DFT results

Task: estimate the rVV10 result for TiSn3Se8 (space group P2/m) (+3.6% uniaxial strain along [100], other dimensions held).
Answer: lowest zone-center optical phonon frequency (negative if imaginary) -78.55 cm^-1

Task: estimate the PET-OMat-S (machine-learned potential) result for Cu2ZnSiS3Te (space group Cm, no. 8).
Answer: lowest zone-center optical phonon frequency (negative if imaginary) 64.02 cm^-1

Q: What does HISS give for 1T-palladium diselenide (under +0.75% shear between [0001] and [1-100])?
A: The lowest zone-center optical phonon frequency (negative if imaginary) is 161.2 cm^-1.

Q: What does GAM give for CrSi2 (chromium disilicide) (space group Fddd, no. 70) (biaxially strained by +1% in the (001) plane)?
A: The lowest zone-center optical phonon frequency (negative if imaginary) is 206.5 cm^-1.

Q: What does r2SCAN give for SiSn (space group P6_3mc, no. 186) (biaxially strained by -1.5% in the (0001) plane)?
A: The lowest zone-center optical phonon frequency (negative if imaginary) is 37.29 cm^-1.

Task: estimate the PBEsol result for VRuCoSi3 (space group R3m, no. 160) (biaxially strained by -1% in the (0001) plane).
Answer: lowest zone-center optical phonon frequency (negative if imaginary) 158.1 cm^-1

Task: estimate the HISS+SOC result for FrK3F4 (space group Cmmm, no. 65).
Answer: lowest zone-center optical phonon frequency (negative if imaginary) 54.55 cm^-1

Q: What does PBEsol give for HfCu4Pt (space group F-43m, no. 216)?
A: The lowest zone-center optical phonon frequency (negative if imaginary) is 102.8 cm^-1.